DFT results

* Zn2Ti5O12 [R-3]: r²SCANh magnetic moment per atom 0.0 μB per atom
* Li4NiN2 [Pmm2]: DFT-r2SCAN ρ_calc 2.38 g cm⁻³, signed distance to the hull of all other phases (positive above) 181 meV atom⁻¹, cohesive energy (E_coh) 3.18 eV atom⁻¹, Fermi-level density of states 0.23 per eV per atom
* Co2NiPt(021) surface [Cmcm]: DFT-r2SCAN work function Φ 4.6 eV
* lithium niobite (LiNbO2): r²SCAN+rVV10 with independent particles and HSE06's gap, at 589 nm birefringence at 589 nm (if below the direct band gap) 1.347, n at 589 nm (for ħω < direct Eg) 3.13
* Li3AgTa2Nb2O12(110) surface [Pn-3]: DFT-r2SCAN surface energy σ 1.2 J/m²
* Tl2SiTe4 [Pnma]: r²SCAN+rVV10 magnetic moment per atom 0.0 μB per atom
* NbVZn4Ga2 [P4/mmm]: DFT-r2SCAN shear modulus 86 GPa, Young's modulus E 214 GPa
* BePdO2 [P4_2/mmc]: DFT-r2SCAN magnetic moment per atom 0.0 μB per atom
* B6As2P(001) surface [Fddd]: r²SCAN+rVV10 E_vac − E_VBM 5.7 eV
* Ni5SiTe2 [I4/mmm]: DFT-r2SCAN r2SCAN resistivity of a square wire of width 8 nm at room temperature 32.1 uOhm cm
* trifluorosulfonium tetrafluoroborate(102) surface [Pnma]: r²SCAN+rVV10 surface energy σ 0.1 J/m²
* Ta2O3F3 [R-3m]: DFT-r2SCAN ΔHf -3.2 eV atom⁻¹